DFT results

We ran hybrid DFT (HSE06) on Rb2HgSnS4 [C2] and found that its total magnetic moment per atom is 0.00 μB per atom.

When AgSn2As3 [Cc] is calculated with r2SCAN+rVV10, the volume is 27.4 Å^3/atom.

We ran DFT (r2SCAN) on CaHfRh4Si4 [P4/mmm] and found that its shear modulus μ is 92 GPa and its modulus of elasticity is 232 GPa.

When a (112)-oriented surface of La3Pt4In7 [C2/m] is calculated with r2SCAN+rVV10, the work function Φ is 3.92 eV.

We ran r2SCAN+rVV10 on a (001)-oriented surface of InSn3Bi [P21/m] (remark: perhaps lowered by a distortion) and found that its surface energy σ is 0.50 J/m².

We ran RPBE on a (001)-oriented surface of Al2Ti7O15 [C2/m] and found that its hydrogen adsorption energy calculated with the RPBE functional is -0.447 eV.

When LaNi4Zn8 [I4/mmm] is calculated with DFT (r2SCAN), the bulk modulus B_0 is 116 GPa.

When Sr8Pt7GeTe8O48 [P312] is calculated with r2SCANh, the ΔE_f is -1.61 eV/atom.

We ran DFT (r2SCAN) on PrTaO4 [I41/amd] (remark: 4f moments left out) and found that its total magnetic moment per atom is 0.00 μB per atom.

When Zn5Al7 [Pmm2] is calculated with DFT (r2SCAN), the ΔE_f is 0.04 eV/atom.

When Y4SnN3 [P63/mmc] is calculated with DFT (r2SCAN), the bulk modulus B_0 is 126 GPa.

We ran DFT (r2SCAN) on Y2CuSb4 [P-4m2] and found that its volume is 25.3 Å^3/atom.

When the point defect He_i in HfTiC2 [R-3m] is calculated with DFT (r2SCAN), the binding energy (BE) of one additional He atom is -4.88 eV, the lattice volume expansion due to a single helium interstitial is 6.3 Å3 and the Δμ_tot of the cell upon incorporation of a single He atom is 0.00 μB.

When HgGa2Se3 [P21/m] is calculated with r2SCAN+D4, the bulk modulus B_0 is 13 GPa.

We ran DFT (r2SCAN) on V64GeSi31C32 [P-6m2] and found that its volume is 11.2 Å^3/atom.

We ran hybrid DFT (HSE06) on GeMoO4 [C2/m] and found that its maximum atomic magnetic moment μ_max is 0.54 μB and its magnetization is 0.00 T.

When CsGdBeTe3 [Cmcm] is calculated with DFT (r2SCAN), the mass density is 5.20 g/cm3, the E_compound − E_competing phases is 22 meV/atom and the cohesive energy (E_coh) is 3.78 eV/atom.

When lithium magnesium germanate [Pmn21] (nonmagnetic calculation) is calculated with r2SCAN+U, the volume is 10.7 Å^3/atom.

When a (2-1-12)-oriented surface of SrGeTeO6 [P312] is calculated with r2SCAN+rVV10, the surface energy σ is 1.18 J/m².

We ran DFT (r2SCAN) on Ca3CoMnO6 [R-3c] and found that its maximum atomic magnetic moment μ_max is 2.52 μB, its magnetization is 0.00 T and its energetic preference for ferromagnetism over the lowest-lying alternative ordering is -5 meV per magnetic atom.

We ran HSE06+D3 on LiGe2N3 [Cmc21] and found that its ΔE_f is -0.49 eV/atom.

When TiRu4Al3 [Im-3m] is calculated with DFT (r2SCAN), the shear modulus μ is 112 GPa and the modulus of elasticity is 287 GPa.

When Ba(VO)2(PO4)2 [Cc] is calculated with r2SCAN+U (remark: the magnetic order is undecided), the total magnetic moment per atom is 0.00 μB per atom.

We ran DFT (r2SCAN) on the point defect V_Se⁰ in Sc2GeSe [R-3m] and found that its vacancy-induced change in total magnetic moment is 1.04 μB.